Calculations on BiCsO2 [C2/c, #15] with r2SCAN+rVV10 with the gap of HSE06, with independent particles yield a film extinction coefficient at 193 nm of 1.05 and a 193 nm refractive index (RI) of the film of 2.09.
With r2SCAN, with independent particles, we obtain for Ir3ThB2 [P6/mmm, #191] a film extinction coefficient at 193 nm of 1.99, a 193 nm refractive index (RI) of the film of 2.40 and a film thickness required to reach an optical density of 3 at 193 nm of 52 nm.
With r2SCAN, with independent particles, we obtain for L12 Ni3Mn [Pm-3m, #221] a film extinction coefficient at 193 nm of 1.92 and a 193 nm refractive index (RI) of the film of 0.98.
With r2SCAN with the gap of HSE06, with independent particles, we obtain for SnY2S4 [R-3m, #166] a film extinction coefficient at 193 nm of 2.06 and a 193 nm refractive index (RI) of the film of 1.43.
With r2SCAN+rVV10, with independent particles, we obtain for Cu3GeS4 [I-42m, #121] a film extinction coefficient at 193 nm of 1.60 and a 193 nm refractive index (RI) of the film of 2.31.
Calculations on MnP-type IrSi with r2SCAN, with independent particles yield a film extinction coefficient at 193 nm of 2.11, a 193 nm refractive index (RI) of the film of 2.78 and a film thickness required to reach an optical density of 3 at 193 nm of 48 nm.